{"compound": "InP:Si (F-43m, N_Si = 6.1×10²⁰ cm⁻³, 3.12% of P sites)", "system": "periodically arranged neutral impurities, cell dimensions from r2SCAN+rVV10 for the undoped crystal, no spin-orbit interaction", "method": "r²SCAN", "remark": "not checked against measurements", "calculated band gap of the undoped host [eV]": 1.076}
{"compound": "Zn-site-doped ZnO (P63mc, [Ge]/([Ge]+[Zn]) = 6.25%, N_Ge = 2.6×10²¹ cm⁻³)", "system": "periodically doped with neutral impurities, r2SCAN cell parameters from before doping, excluding SOC", "method": "HSE06 on r2SCAN geometries", "remark": "not checked against measurements", "calculated band gap of the undoped host [eV]": 2.514, "calculated gap between the doped cell's filled and empty bands (at the sampled k-points) [eV]": 1.885}
{"compound": "R3m InGaZnO4 with 25% of the Ga atoms replaced by Lu (3.1×10²¹ cm⁻³)", "system": "Ga/Zn layer-ordered crystal, periodic neutral dopants, pristine r2SCAN cell, no SOC", "method": "TASK on r2SCAN geometries", "remark": "not checked against measurements", "calculated band gap of the undoped host [eV]": 2.669, "calculated gap between the doped cell's filled and empty bands (at the sampled k-points) [eV]": 2.859}
{"compound": "2H-stacked WS2 (P63/mmc) in which niobium substitutes for 4.17% of the tungsten atoms (impurity density 7.7×10²⁰ cm⁻³)", "system": "bulk layered material, ordered neutral dopants, lattice constants fixed at pristine r2SCAN+rVV10 values, SOC neglected", "method": "r2SCAN on r2SCAN+rVV10 geometries", "remark": "not checked against measurements", "calculated band gap of the undoped host [eV]": 1.149}
{"compound": "InAs (F-43m) with C on 1.56% of the As sites (2.8×10²⁰ cm⁻³)", "system": "periodic array of neutral dopants, at the undoped r2SCAN+rVV10 lattice, no spin-orbit coupling", "method": "TASK on r2SCAN geometries", "remark": "not checked against measurements", "calculated band gap of the undoped host [eV]": 0.674}
{"compound": "Ge (Fd-3m) with Te on 0.781% of the Ge sites (3.4×10²⁰ cm⁻³)", "system": "periodic array of neutral dopants, at the undoped r2SCAN lattice, no spin-orbit coupling, conduction band edge taken at L", "method": "HSE06 on r2SCAN geometries", "remark": "not checked against measurements; the band edge that is followed isn't the host's outermost in this method", "calculated band gap of the undoped host [eV]": 0.736}
{"compound": "3C-SiC (space group F-43m) doped with 1.8×10²¹ cm⁻³ B occupying 3.7% of the C sites", "system": "periodically doped with neutral impurities, r2SCAN cell parameters from before doping, excluding SOC", "method": "HSE06 on r2SCAN geometries", "remark": "not checked against measurements", "calculated band gap of the undoped host [eV]": 2.224}
{"compound": "SnO2 (P42/mnm) heavily doped with Ta to 1.7×10²¹ cm⁻³ (6.25% substitution of Sn)", "system": "periodically doped with neutral impurities, r2SCAN cell parameters from before doping, excluding SOC", "method": "HSE06 on r2SCAN geometries", "remark": "not checked against measurements", "calculated band gap of the undoped host [eV]": 2.827}
{"compound": "4H polytype of SiC (P6₃mc) with bismuth substituted for 6.25% of its silicon atoms (3.0×10²¹ dopants per cm³)", "system": "periodic supercell, dopant charge state q = 0, k site next to 4 C, undoped r2SCAN cell parameters, site point group 3m, SOC not included", "method": "HSE06 on r2SCAN geometries", "remark": "not checked against measurements", "calculated band gap of the undoped host [eV]": 3.137}
{"compound": "3C-SiC (F-43m) with B on 6.25% of the C sites (3.0×10²¹ cm⁻³)", "system": "periodic array of neutral dopants, at the undoped r2SCAN lattice, no spin-orbit coupling", "method": "r²SCAN", "remark": "not checked against measurements", "calculated band gap of the undoped host [eV]": 1.720}
{"compound": "SiGe:B (F-43m, N_B = 2.2×10²⁰ cm⁻³, 0.926% of Ge sites)", "system": "ordered alloy, neutral dopants in a periodic supercell, undoped r2SCAN lattice parameters, without SOC", "method": "TASK on r2SCAN geometries", "remark": "not checked against measurements", "calculated band gap of the undoped host [eV]": 1.105}
{"compound": "S-doped GaN (P63mc, 2.08% of N sites substituted, 9.2×10²⁰ cm⁻³)", "system": "periodically doped with neutral impurities, r2SCAN cell parameters from before doping, excluding SOC", "method": "LAK on r2SCAN geometries", "remark": "not checked against measurements", "calculated band gap of the undoped host [eV]": 2.700}
{"compound": "SiGe (F-43m) with Sn on 0.926% of the Ge sites (2.2×10²⁰ cm⁻³)", "system": "ordered alloy, periodic array of neutral dopants, at the undoped r2SCAN lattice, no spin-orbit coupling", "method": "LAK on r2SCAN geometries", "remark": "not checked against measurements", "calculated band gap of the undoped host [eV]": 1.112, "calculated gap between the doped cell's filled and empty bands (at the sampled k-points) [eV]": 1.102}
{"compound": "R3m InGaZnO4 with 11.1% of the In atoms replaced by Ta (1.4×10²¹ cm⁻³)", "system": "Ga/Zn layer-ordered crystal, periodic neutral dopants, pristine r2SCAN cell, no SOC", "method": "HSE06 on r2SCAN geometries", "remark": "not checked against measurements", "calculated band gap of the undoped host [eV]": 2.995}
{"compound": "3C-SiC (F-43m) with Sn on 0.926% of the Si sites (4.5×10²⁰ cm⁻³)", "system": "periodic array of neutral dopants, at the undoped r2SCAN lattice, no spin-orbit coupling", "method": "r²SCAN", "remark": "not checked against measurements", "calculated band gap of the undoped host [eV]": 1.720, "calculated gap between the doped cell's filled and empty bands (at the sampled k-points) [eV]": 1.721}
{"compound": "InP:Sn (F-43m, N_Sn = 6.1×10²⁰ cm⁻³, 3.12% of In sites)", "system": "periodically arranged neutral impurities, cell dimensions from r2SCAN+rVV10 for the undoped crystal, no spin-orbit interaction", "method": "r²SCAN", "remark": "not checked against measurements", "calculated band gap of the undoped host [eV]": 1.076}
{"compound": "GaAs (F-43m) with Sn on 6.25% of the Ga sites (1.4×10²¹ cm⁻³)", "system": "periodic array of neutral dopants, at the undoped r2SCAN lattice, no spin-orbit coupling", "method": "TASK on r2SCAN geometries", "remark": "not checked against measurements", "calculated band gap of the undoped host [eV]": 1.537}
{"compound": "InP (F-43m) with Sn on 3.7% of the In sites (7.3×10²⁰ cm⁻³)", "system": "periodic array of neutral dopants, at the undoped r2SCAN+rVV10 lattice, no spin-orbit coupling", "method": "r²SCAN", "remark": "not checked against measurements", "calculated band gap of the undoped host [eV]": 1.076}
{"compound": "O-site-doped ZnO (P63mc, [H]/([H]+[O]) = 6.25%, N_H = 2.6×10²¹ cm⁻³)", "system": "neutral impurities periodically arranged on sites of 3m symmetry, undoped crystal's r2SCAN cell dimensions, no spin-orbit interaction", "method": "HSE06 on r2SCAN geometries", "remark": "not checked against measurements", "calculated band gap of the undoped host [eV]": 2.514}
{"compound": "Sb-doped Si (Fd-3m, 7.7×10²⁰ cm⁻³, 1.56 at.% substitutional Sb)", "system": "periodically doped with neutral impurities, r2SCAN cell parameters from before doping, excluding SOC", "method": "TASK on r2SCAN geometries", "remark": "not checked against measurements", "calculated band gap of the undoped host [eV]": 1.024}
{"compound": "β-Ga2O3 (C2/m) with Hf on 2.5% of the Ga sites (9.5×10²⁰ cm⁻³)", "system": "periodic array of neutral dopants, site beside 6 O, at the undoped r2SCAN lattice, no spin-orbit coupling", "method": "LAK on r2SCAN geometries", "remark": "not checked against measurements", "calculated band gap of the undoped host [eV]": 3.245}
{"compound": "Ia-3 phase of In2O3 in which lanthanum substitutes for 6.25% of the indium atoms (1.9×10²¹ dopants per cm³)", "system": "neutral dopants periodically arranged on sites of symmetry 2 with 6-fold oxygen coordination, undoped lattice constants from r2SCAN, SOC omitted", "method": "HSE06 on r2SCAN geometries", "remark": "not checked against measurements", "calculated band gap of the undoped host [eV]": 2.587}
{"compound": "N-site-doped GaN (P63mc, [S]/([S]+[N]) = 6.25%, N_S = 2.7×10²¹ cm⁻³)", "system": "periodically doped with neutral impurities, r2SCAN cell parameters from before doping, excluding SOC", "method": "LAK on r2SCAN geometries", "remark": "not checked against measurements", "calculated band gap of the undoped host [eV]": 2.704}
{"compound": "SiGe:Al (F-43m, N_Al = 2.2×10²⁰ cm⁻³, 0.926% of Ge sites)", "system": "ordered alloy, neutral dopants in a periodic supercell, undoped r2SCAN lattice parameters, without SOC", "method": "r²SCAN", "remark": "not checked against measurements", "calculated band gap of the undoped host [eV]": 0.774}